{"compound": "Sm3AuO6", "space_group": "P-1", "method": "DFT (r2SCAN)", "mean Sm Bader volume [Å^3]": 15.3, "mean Au Bader volume [Å^3]": 18.1, "mean O Bader volume [Å^3]": 13.4}
{"compound": "CaLa4P5", "space_group": "Immm", "method": "r²SCAN+rVV10", "modulus of elasticity in shear [GPa]": 33.9, "Young's modulus [GPa]": 87.7, "Poisson ratio": 0.29, "volumetric mass density [g cm⁻³]": 4.58, "inverse volume compressibility [GPa]": 71.0, "A^U": 0.85}
{"compound": "FeKO6Te", "space_group": "#149", "method": "r²SCAN+U shifted to the HSE06 gap", "direct absorption edge (α = 1 μm⁻¹) [eV]": 2.77, "calculated energy difference ΔE (absorption onset minus band gap) [eV]": 0.08, "direct absorption edge (α = 10 μm⁻¹) [eV]": 2.80, "α at 589 nm (direct transitions only) [per μm]": 0.00, "η_max of an ideal 0.5 μm thick solar cell (direct transitions only) [%]": 7.3}
{"compound": "Br7SZr3", "space_group": "#156", "method": "r²SCAN+rVV10", "V/N [Å³/atom]": 27.9}